Calculated properties

Crystal; Space group; System; Theory; Remark; Result; experimental value
PtSSe; P3m1, No. 156; +0.5% uniaxial strain parallel to [11-20]; r2SCAN+D3(BJ); -; "elastic strain energy 0.223 meV/atom; uniaxial stress σ (positive in tension) 0.707 GPa"; -
ε-Fe3N; -; +−+− spin arrangement; PBEsol+SOC; -; magnetic moment per atom 0.0 μ_B/atom; Fe3N (ε, P6322): saturation moment per atom = 1.49 μB (298 K)
C20H14N2; P-1; at 2 GPa; r2SCAN+D3(BJ); -; reciprocal of the direction-averaged inverse hole effective mass 2.544 mₑ; -
ordered InAs0.5P0.5; P4/mmm, No. 123; -; HSE06; -; mean density of states in a window of roughly ±0.4 eV centred on EF 0.418 states/eV per atom; -
BaSrBiSbO6; F-43m; -; HSE06; -; "a-axis lattice constant 8.517 angstrom; ρ_calc 7.005 g/cm3; mean distance to the closest neighbouring atom 2.218 angstrom"; -
Ti4GeC2P; P-6m2, No. 187; +0.5% uniaxial strain parallel to [11-20]; r²SCAN; -; average transverse strain -0.112 %; -
CoRb2F4; I4/mmm, No. 139; ferromagnetic (110) planes stacked antiferromagnetically; PBEsol; -; "maximum atom-resolved spin moment 2.529 μB; relative energy (reference: run with ferromagnetic initial moments) -12.94 meV per Co atom"; -
GaMn3Sc2; R-3m, No. 166; P = 5 GPa; TM; -; mean atomic volume 14 Å^3/atom; -
ScMg2SbN4; Pmn21, No. 31; -; GW (G0W0 from PBEsol); -; calculated min. direct gap 3.504 eV; -
O; P42/mnm; at 6 GPa; LDA+SOC; -; "maximum atom-resolved spin moment 0.783 μB; maximum absolute local orbital moment 0.001 μB"; -
rhombohedral Al4C3; R-3m, No. 166; under +1.12% shear between [0001] and [11-20]; r2SCAN+rVV10; doubtful; effective mass of electrons 0.35 mₑ; -
CdPb2S2Se; C2/m, No. 12; -; SOGGA; -; effective mass of electrons 0.18 mₑ; -
C5Br8F4N2O; C2/c, No. 15; -; TM; -; reciprocal of the direction-averaged inverse hole effective mass 2.853 mₑ; -
Hg2Cd5S7; R3m, No. 160; -; r²SCAN; -; reciprocal of the direction-averaged inverse hole effective mass 0.283 mₑ; -
ZrInN2; P4/mmm, No. 123; constrained to the YZrN2 lattice; HSE12; -; calculated energy gap 0.0 eV; -
O3-ScNaO2; -; under +2.25% shear between [0001] and [1-100]; TASK; -; median photon energy of the optical transitions 9.517 eV; -